DFT results

[r²SCAN] one Cl atom replacing one O atom in amorphous In-Ga oxide (In:Ga atomic ratio 1:5), in place of an O atom that had two Ga neighbors at 1.87 and 1.89 Å and one In neighbor at 2.13 Å (remark: a learned potential made the glass; not checked against measurements; one site in one model; includes a lasting rearrangement of the glass): ΔE_rxn of O vacancy filling (½Cl₂ reference, charge 0 → +1, EF = EC, negative when favored) = -2.32 eV
[HISS] substitutional chlorine impurity (Cl_O) in amorphous In-Ga-Zn-O of composition In:Ga:Zn = 3:1:1, site mean (remark: a learned potential made the glass; not checked against measurements): ΔE_rxn of O vacancy filling (½Cl₂ reference, charge 0 → +1, EF = EC, negative when favored) = -1.95 eV, ΔE_rxn of O vacancy filling (½Cl₂ reference, charge +2 → +1, EF = EC, negative when favored) = -2.17 eV
[DD-PBE0] N_O defect in melt-quenched amorphous InGaZnO₄ (quench rate: 3 K/ps), O site with d(O–Zn) = 1.99 Å and d(O–In) = 2.03, 2.05 Å in the defect-free cell (remark: a learned potential made the glass; not checked against measurements, and a related check on crystals missed; one site in one model): ΔE_rxn of O vacancy filling (½N₂ reference, charge 0 → -1, EF = EC, negative when favored) = 0.63 eV, ΔE_rxn of O vacancy filling (½N₂ reference, charge +2 → -1, EF = EC, negative when favored) = -1.02 eV
[HISS] substitutional nitrogen impurity (N_O) in amorphous In-Ga-Zn-O of composition In:Ga:Zn = 5:1:3, on O site, pre-defect bond distances 2.10 Å to Zn and 2.10/2.12/2.33 Å to In (remark: a learned potential made the glass; not checked against measurements, and a related check on crystals missed; one site in one model): ΔE_rxn of O vacancy filling (½N₂ reference, charge 0 → -1, EF = EC, negative when favored) = 0.29 eV, ΔE_rxn of O vacancy filling (½N₂ reference, charge +2 → -1, EF = EC, negative when favored) = -0.17 eV
[DD-PBE0] one F atom replacing one O atom in amorphous In-Zn oxide (In:Zn atomic ratio 1:1), O site with d(O–Zn) = 1.95 Å and d(O–In) = 2.05, 2.11 Å in the defect-free cell (remark: a learned potential made the glass; not checked against measurements; one site in one model): ΔE_rxn of O vacancy filling (½F₂ reference, charge 0 → +1, EF = EC, negative when favored) = -4.12 eV, ΔE_rxn of O vacancy filling (½F₂ reference, charge +2 → +1, EF = EC, negative when favored) = -4.66 eV
[r²SCAN] N on O's site in amorphous In-Ga-Zn oxide (In:Ga:Zn = 5:1:6), at an O site originally bonded to Zn at 1.91 Å, Zn at 1.93 Å, Zn at 1.94 Å, Zn at 1.98 Å (remark: a learned potential made the glass; not checked against measurements, and a related check on crystals missed; one site in one model): ΔE_rxn of O vacancy filling (½N₂ reference, charge 0 → -1, EF = EC, negative when favored) = 0.90 eV, ΔE_rxn of O vacancy filling (½N₂ reference, charge +2 → -1, EF = EC, negative when favored) = 1.20 eV
[HSE06 (relaxed in HSE06)] one F atom replacing one O atom in amorphous In-Ga oxide (In:Ga atomic ratio 2:1), in place of an O atom that had two Ga neighbors at 1.92 and 1.94 Å and one In neighbor at 2.06 Å (remark: a learned potential made the glass; not checked against measurements; one site in one model; includes a lasting rearrangement of the glass; the glass itself moved as HSE06 relaxed it): ΔE_rxn of O vacancy filling (½F₂ reference, charge 0 → +1, EF = EC, negative when favored) = -4.44 eV, ΔE_rxn of O vacancy filling (½F₂ reference, charge +2 → +1, EF = EC, negative when favored) = -3.55 eV
[HSE06 (relaxed in HSE06)] substitutional fluorine impurity (F_O) in amorphous In-Ga-Zn-O of composition In:Ga:Zn = 1:1:2, O site, original bond lengths 1.90 Å (Ga), 2.08 Å (Zn), 2.09 Å (In), 2.25 Å (Zn) (remark: a learned potential made the glass; not checked against measurements; one site in one model; includes a lasting rearrangement of the glass): ΔE_rxn of O vacancy filling (½F₂ reference, charge 0 → +1, EF = EC, negative when favored) = -3.49 eV, ΔE_rxn of O vacancy filling (½F₂ reference, charge +2 → +1, EF = EC, negative when favored) = -3.76 eV
[DD-PBE0] one F atom replacing one O atom in amorphous In-Ga oxide (In:Ga atomic ratio 3:1), on O site, pre-defect bond distances 1.85 Å to Ga and 2.17/2.31/2.32 Å to In (remark: a learned potential made the glass; not checked against measurements; one site in one model): ΔE_rxn of O vacancy filling (½F₂ reference, charge 0 → +1, EF = EC, negative when favored) = -4.00 eV, ΔE_rxn of O vacancy filling (½F₂ reference, charge +2 → +1, EF = EC, negative when favored) = -4.67 eV
[HSE] one Cl atom replacing one O atom in amorphous In-Zn oxide (In:Zn atomic ratio 1:2), O site originally coordinated by two Zn at 1.96 and 2.03 Å and two In at 2.06 and 2.46 Å (remark: a learned potential made the glass; not checked against measurements; one site in one model; a lower form of another sort isn't counted): ΔE_rxn of O vacancy filling (½Cl₂ reference, charge 0 → +1, EF = EC, negative when favored) = -1.33 eV, ΔE_rxn of O vacancy filling (½Cl₂ reference, charge +2 → +1, EF = EC, negative when favored) = -3.25 eV
[HSE06 (relaxed in HSE06)] N on O's site in amorphous In-Zn oxide (In:Zn = 1:3), at an O site originally bonded to Zn at 1.93 Å, Zn at 1.96 Å, In at 2.17 Å, Zn at 2.19 Å (remark: a learned potential made the glass; not checked against measurements, and a related check on crystals missed; one site in one model): ΔE_rxn of O vacancy filling (½N₂ reference, charge 0 → -1, EF = EC, negative when favored) = 0.16 eV, ΔE_rxn of O vacancy filling (½N₂ reference, charge +2 → -1, EF = EC, negative when favored) = 0.84 eV
[HISS] substitutional fluorine impurity (F_O) in amorphous In-Ga-Zn-O of composition In:Ga:Zn = 4:2:3, O site with d(O–Ga) = 1.85 Å and d(O–In) = 2.09, 2.14 Å in the defect-free cell (remark: a learned potential made the glass; not checked against measurements; one site in one model): ΔE_rxn of O vacancy filling (½F₂ reference, charge 0 → +1, EF = EC, negative when favored) = -4.63 eV, ΔE_rxn of O vacancy filling (½F₂ reference, charge +2 → +1, EF = EC, negative when favored) = -5.29 eV